DFT results

the reaction cyclo[C(CHCH)CH(O)CHCHCHCH]* + O* → cyclo[C(CHC)CH(O)CHCHCHCH]* + OH* on Ru(10-15)
functional: harmonic transition-state theory on optB88-vdW//rev-vdW-DF2
remark: the same calculation in rev-vdW-DF2 missed its lab check on barriers
log10 of the forward rate constant in s⁻¹ (200 °C, per site at unit coverages): -0.7
log10 of the forward rate constant in s⁻¹ (300 °C, per site at unit coverages): 1.7
log10 of the forward rate constant in s⁻¹ (400 °C, per site at unit coverages): 3.4
log10 of the backward rate constant in s⁻¹ (300 °C, per site at unit coverages): -1.9

H loss from cyclo[C(CHCH)CHCHCHCHCH]* to the surface, giving cyclo[C(CHC)CHCHCHCHCH]* + H*, on Mo(111)
functional: harmonic transition-state theory on rev-vdW-DF2
remark: this method missed its lab check on barriers
log10 of the forward rate constant in s⁻¹ (200 °C): 9.1
log10 of the forward rate constant in s⁻¹ (300 °C): 9.8
log10 of the forward rate constant in s⁻¹ (400 °C): 10.3
log10 of the backward rate constant in s⁻¹ (300 °C, per site at unit coverages): 4.4

reaction Ir(EtCp)(cod)* → Ir(cyclo[C(CHCH3)CHCHCHCH])(cod)* + H* on Ir(111) precovered with 5.6 NH per nm², 1.61 nm² cell, cod: 1,5-cyclooctadiene
functional: harmonic transition-state theory on r²SCAN+rVV10//rev-vdW-DF2
remark: the same calculation in rev-vdW-DF2 missed its lab check on clean surfaces' barriers; the layer has a lower arrangement that the search missed; the layer rearranges into a lower form than its reference; the search may have missed a lower arrangement of the layer; may be too fast, as any rise to the separated fragments isn't counted
log10 of the forward rate constant in s⁻¹ (200 °C): -0.3
log10 of the forward rate constant in s⁻¹ (300 °C): 2.1
log10 of the forward rate constant in s⁻¹ (400 °C): 3.8
log10 of the reaction probability per collision from the gas (300 °C, if the layer doesn't block it): -4.4

elementary step *Al(N(CH₃)₃) → *Al + *N(CH₃)₃ over Rh(111)
functional: harmonic transition-state theory on rev-vdW-DF2
remark: this method missed its lab check on barriers
log10 of the forward rate constant in s⁻¹ (200 °C): 2.1
log10 of the forward rate constant in s⁻¹ (300 °C): 4.1
log10 of the forward rate constant in s⁻¹ (400 °C): 5.5
log10 of the backward rate constant in s⁻¹ (300 °C, per site at unit coverages): 6.9